DFT results

| crystal | space group | functional | total magnetic moment per atom [μB per atom] |
|---|---|---|---|
| HfPaFe2O8 | I-4m2, No. 119 | r2SCAN+U | 0.8 |
| Pd2Au | C2/c | DFT-r2SCAN | 0.1 |